First-principles data

non-crystalline In–Ga–Zn oxide with [In]:[Ga]:[Zn] = 3:1:2, 12 Ga atoms, defect-free, quenched sample 5; r²SCAN (remark: not checked against measurements; a learned potential made the glass); mean Ga 1s core-level binding-energy shift in the initial-state approximation for the 10 sites bonded to 4 O, with respect to the mean of all Ga sites -0.01 eV
amorphous InGaZnO4 of low density (4.75 g/cm³), 24 Ga atoms, defect-free, quenched sample 5; r²SCAN (remark: not checked against measurements; a learned potential made the glass); mean Ga 1s core-level binding-energy shift in the initial-state approximation for the 20 sites bonded to 4 O, with respect to the mean of all Ga sites 0.01 eV; mean Ga 1s core-level binding-energy shift in the initial-state approximation for the 4 sites bonded to 5 O, with respect to the mean of all Ga sites -0.04 eV
non-crystalline In–Ga–Zn oxide with [In]:[Ga]:[Zn] = 5:1:3, 8 Ga atoms, defect-free, quenched sample 2; r²SCAN (remark: not checked against measurements; a learned potential made the glass); mean Ga 1s core-level binding-energy shift in the initial-state approximation for the 8 sites bonded to 4 O, with respect to the mean of all Ga sites 0.00 eV
amorphous In-Ga-Zn oxide (In:Ga:Zn = 3:2:1), 24 Ga atoms, defect-free, quenched sample 1; r²SCAN (remark: not checked against measurements; a learned potential made the glass); mean Ga 1s core-level binding-energy shift in the initial-state approximation for the 16 sites bonded to 4 O, with respect to the mean of all Ga sites 0.05 eV; mean Ga 1s core-level binding-energy shift in the initial-state approximation for the 8 sites bonded to 5 O, with respect to the mean of all Ga sites -0.11 eV
amorphous Ga2O3 (a-Ga2O3), 72 Ga atoms, defect-free, quenched sample 4; r²SCAN (remark: not checked against measurements; a learned potential made the glass); mean Ga 1s core-level binding-energy shift in the initial-state approximation for the 34 sites bonded to 4 O, with respect to the mean of all Ga sites 0.03 eV; mean Ga 1s core-level binding-energy shift in the initial-state approximation for the 33 sites bonded to 5 O, with respect to the mean of all Ga sites 0.02 eV; mean Ga 1s core-level binding-energy shift in the initial-state approximation for the 5 sites bonded to 6 O, with respect to the mean of all Ga sites -0.30 eV
a-InGaO (In:Ga = 3:1), 18 Ga atoms, defect-free, quenched sample 3; r²SCAN (remark: not checked against measurements; a learned potential made the glass); mean Ga 1s core-level binding-energy shift in the initial-state approximation for the 15 sites bonded to 4 O, with respect to the mean of all Ga sites 0.00 eV; mean Ga 1s core-level binding-energy shift in the initial-state approximation for the 3 sites bonded to 5 O, with respect to the mean of all Ga sites -0.02 eV
non-crystalline In–Ga–Zn oxide with [In]:[Ga]:[Zn] = 1:3:2, 36 Ga atoms, defect-free, quenched sample 4; r²SCAN (remark: not checked against measurements; a learned potential made the glass); mean Ga 1s core-level binding-energy shift in the initial-state approximation for the 30 sites bonded to 4 O, with respect to the mean of all Ga sites 0.01 eV; mean Ga 1s core-level binding-energy shift in the initial-state approximation for the 6 sites bonded to 5 O, with respect to the mean of all Ga sites -0.07 eV